Calculated properties

Formula & Symmetry & Theory & Theoretical band gap [eV] \\
\hline
FrAs$_{2}$Se$_{4}$ & P$\bar{1}$ & r2SCAN+rVV10 & 1.48 \\